Computed values

Pb6 S1 Se2 Te3 in P3m1, #156, Ga-for-Pb substitution (Ga_Pb) (site 1 of 6), 1 out of 18 by DFT-r2SCAN => unit-cell edge length a 4.470 Å, c 21.83 Å, average nearest-neighbor distance at the 6-coordinate dopant site 2.956 Å, volume change per atom -0.349 %
Al6 Y1 in P4/nbm, #125 by DFT-PBEsol => near-Fermi-level density of states (DOS, window half-width ≈ 0.4 eV) 0.296 states/eV per atom
Ga4 Pd3 Y1 in P4/mmm, #123, Ag-for-Pd substitution (Ag_Pd) (8-fold site), 8.33% Ag-doped by r2SCAN+SOC => near-Fermi-level density of states (DOS, window half-width ≈ 0.4 eV) 0.445 states/eV per atom
C2 Sc3 in P-3m1, #164, neutral Sc vacancy (V_Sc) (3-fold site), supercell of 35 atoms by DFT-r2SCAN => mean outward displacement of first-shell atoms from the defect site 0.204 Å, maximum host-atom displacement Δr_max 0.206 Å
Ba2 Fe1 O6 Ru1 in Fm-3m, #225 by DFT-r2SCAN (remark: not the ground state) => near-Fermi-level density of states (DOS, window half-width ≈ 0.4 eV) 0.276 states/eV per atom, spin polarisation in the vicinity of the Fermi level 70.54 %, maximum site-projected spin moment 4.025 Bohr magnetons
Ge2 Hf2 Pt1 in C2/m, #12, Fe-for-Pt substitution (Fe_Pt), 16.7% Fe-doped by MS-PBEl => near-Fermi-level density of states (DOS, window half-width ≈ 0.4 eV) 0.410 states/eV per atom
In2GaSbP2 in C2/m by DFT-PBEsol => atomic volume 21.2 A^3/atom
Nb2Ru2Au in P4/mbm by DFT-r2SCAN => unit-cell edge length a 7.355 Å, c 3.045 Å
Fe1 Ti2(110) surface in I4/mmm, #139, t_film = 8.3 Å by DFT-HSE06 => work function Φ 4.15 eV
Bi1 Cu1 Sr1(11-20) surface in P6₃/mmc, #194, t_film = 6.9 Å by DFT (LDA) (remark: doubtful: it includes the strain energy of another functional's geometry) => surface energy 0.92 J/m^2
Ag13 Bi6 Mn2 O18 in R3m, #160, large pair separation by DFT (LDA) (remark: doubtful: it includes the strain energy of another functional's geometry) => defect–defect interaction energy (negative if attractive) 1.896 eV
Pd2CuSn in P4/mmm, As substituting for Sn, 1 in 8 by DFT-r2SCAN => near-Fermi-level density of states (DOS, window half-width ≈ 0.4 eV) 0.479 states/eV per atom
MgCd2Se2Te in P3m1 by SOGGA => calculated largest eigenvalue gap in the neighborhood of the Fermi level 0.426 eV, calculated ε(lowest unoccupied) − ε(highest occupied) 0.426 eV
rock salt InTe, Be-for-In substitution (Be_In), 1 out of 16 by DFT-HSE06 => near-Fermi-level density of states (DOS, window half-width ≈ 0.4 eV) 0.378 states/eV per atom
Al3 Co1 Sc2 in P6₃/mmc, #194 by DFT-HSE06 => calculated energy gap 0.00 eV
Au1 Cu2 Hf3 Zn3 in P31m, #157, neutral Cu vacancy (V_Cu), vs. pure elements, 27 atoms/cell by DFT-r2SCAN => defect formation energy 1.91 eV
Cd4HgS4Se in Cm by HISS => calculated energy gap 1.87 eV
La3 P2(11-20) surface in R-3m, #166, t_film = 4.1 Å by DFT-HSE06 => calculated energy gap 0.00 eV
Ir2 Mo1 Ru4 W1 in Amm2, #38, neutral Mo on the Ir site (Mo_Ir), supercell of 32 atoms by DFT-r2SCAN => near-Fermi-level density of states (DOS, window half-width ≈ 0.4 eV) 0.722 states/eV per atom
S4 Sn1 Zr1 in Cm, #8, two-dimensional crystal, 2L by DFT (LDA) => electron affinity (EA) 6.50 eV
ordered Ba₀.₇₅Sr₀.₂₅ in Cmcm, #63 by DFT-PBEsol => ΔHf 0.00 eV per atom
Rh2 Ru1 Zr3 in P-3m1, #164, Sc-for-Zr substitution (Sc_Zr) (next to 5 Rh and 3 Ru), 1 out of 18 by DFT-PBEsol => energy of substitution -0.47 eV
As2 Mn1 Y6 in P31m, #157 by DFT-r2SCAN => near-Fermi-level density of states (DOS, window half-width ≈ 0.4 eV) 0.511 states/eV per atom, spin polarisation in the vicinity of the Fermi level 2.03 %, maximum site-projected spin moment 3.865 Bohr magnetons
Ga5 Hf2(100) surface in P4/mbm, #127, t_film = 14.0 Å by OFR2 (remark: doubtful: it includes the strain energy of another functional's geometry) => surface energy 1.57 J/m^2